BEEF-vdW run on KGaTe2 (I4/mcm) finished: hole mass (harmonic mean over directions) = 0.644 m_e
optB88-vdW run on Cd2GeSiN4 (I-4) finished: hole mass (harmonic mean over directions) = 1.099 m_e
r2SCAN+SOC run on AgIn2GaF6 (P-3m1) (remark: doubtful) finished: hole mass (harmonic mean over directions) = 3.439 m_e
DFT (PBEsol) run on SrTa2S4O2 (C2) finished: hole mass (harmonic mean over directions) = 0.918 m_e, highest zone-centre vibration of the computed cell = 626.6 cm⁻¹
hybrid DFT (HSE06) run on AuCuInGaTe3Se (P1) finished: hole mass (harmonic mean over directions) = 0.162 m_e, energy of mixing from AuCuInGaTe4 and AuCuInGaSe4 in the I-4 structure = 8.621 meV/atom
r2SCAN+rVV10 run on GeSSe (P-3m1) (remark: doubtful: the gap is so narrow that the bands may be inverted) finished: hole mass (harmonic mean over directions) = 0.506 m_e
OFR2 run on LiBa2AgP2 (P-6m2) finished: hole mass (harmonic mean over directions) = 0.180 m_e
DFT (PBEsol) run on Sr4PbTe5 (I4/m) finished: hole mass (harmonic mean over directions) = 0.884 m_e, shear modulus (Hill average) = 21.44 GPa, Young's modulus (Hill average) = 53.98 GPa, elastic constant C11 = 81.71 GPa, elastic constant C12 = 19.65 GPa
DFT-LDA run on Mg2SCl2 (R-3m) (remark: doubtful) finished: hole mass (harmonic mean over directions) = 0.653 m_e
r2SCAN+SOC run on Ca2SeF2 (I4/mmm) finished: hole mass (harmonic mean over directions) = 0.717 m_e
MS2 run on Ag3TaSe2Te2 (Cmm2) finished: hole mass (harmonic mean over directions) = 0.514 m_e
MS2 run on SrAl2O4 (P6322) (remark: doubtful) finished: hole mass (harmonic mean over directions) = 2.058 m_e
r2SCAN+D3(BJ) run on NaBeN (P63/mmc) (remark: doubtful) finished: hole mass (harmonic mean over directions) = 0.663 m_e
hybrid DFT (HSE06) run on Cd6SeS5 (P-62m) (remark: doubtful) finished: hole mass (harmonic mean over directions) = 0.458 m_e
DFT (r2SCAN) run on SrCa5Se6 (C2/m) finished: hole mass (harmonic mean over directions) = 0.436 m_e
AK13 run on BaSn3O4 (P-62c) finished: hole mass (harmonic mean over directions) = 1.007 m_e
rev-vdW-DF2 run on PdO2 (P-3m1) finished: hole mass (harmonic mean over directions) = 3.259 m_e, shear modulus (Hill average) = 46.37 GPa, Young's modulus (Hill average) = 115.0 GPa, elastic constant C11 = 308.1 GPa, elastic constant C12 = 82.94 GPa
r2SCAN+D3(BJ) run on CdHg4Zn3S8 (R3m) finished: hole mass (harmonic mean over directions) = 0.288 m_e
DFT (r2SCAN) run on rock-salt SrO (Fm-3m), at 12 GPa (remark: doubtful) finished: hole mass (harmonic mean over directions) = 0.993 m_e
DFT (PBEsol) run on Au2ZnSiS4 (I-42m) (remark: doubtful: the gap is so narrow that the bands may be inverted) finished: hole mass (harmonic mean over directions) = 0.168 m_e
r2SCAN+rVV10 run on Sn2Ge3SeTe4 (R3m) finished: hole mass (harmonic mean over directions) = 0.364 m_e
DFT (PBEsol) run on KRbGeAs2 (Ima2) finished: hole mass (harmonic mean over directions) = 0.877 m_e, shear modulus (Hill average) = 9.18 GPa, Young's modulus (Hill average) = 23.99 GPa, highest zone-centre vibration of the computed cell = 269.8 cm⁻¹, energy of mixing from Rb2GeAs2 and K2GeAs2 in the Ibam structure = 2.626 meV/atom, Poisson's ratio (Hill average) = 0.306
DFT (PBEsol) run on ScGe2SbSeS4 (Cm) finished: hole mass (harmonic mean over directions) = 0.214 m_e, highest zone-centre vibration of the computed cell = 286.9 cm⁻¹
DFT-LDA run on Mg2Zn2S3Te (Amm2) finished: hole mass (harmonic mean over directions) = 0.400 m_e
DFT (r2SCAN) run on Na2CdPbS2Se2 (Fmm2) (remark: doubtful: two programs disagree under PBEsol) finished: hole mass (harmonic mean over directions) = 1.201 m_e
SG4 run on CsInBr3 (Imm2) (remark: doubtful) finished: hole mass (harmonic mean over directions) = 1.731 m_e
DFT (PBEsol) run on RbLiMg3O4 (Cm) (remark: doubtful) finished: hole mass (harmonic mean over directions) = 1.634 m_e
DFT (PBEsol) run on Sc2InYN4 (Cmmm) (remark: doubtful) finished: hole mass (harmonic mean over directions) = 0.422 m_e
mBJ run on Be2SiCN4 (I212121) finished: hole mass (harmonic mean over directions) = 1.436 m_e
r2SCAN+D3(BJ) run on AlPSiSe (P3m1) finished: hole mass (harmonic mean over directions) = 0.449 m_e
r2SCAN+D3(BJ)-ATM run on BeHg3S4 (I-42m) finished: hole mass (harmonic mean over directions) = 0.243 m_e
revTPSS run on ZnHfN2 (R-3m) finished: hole mass (harmonic mean over directions) = 0.580 m_e